DFT results

compound & space group & case & method & calculated widest gap near the Fermi level [eV] & calculated gap between filled and empty levels [eV] \\
\hline
rhombohedral BaSiO$_3$ & R$\bar{3}$m & Ni$_{Si}$ (site 1 of 2), 8.33% Ni doping & HSE06 & 3.079 & 3.079 \\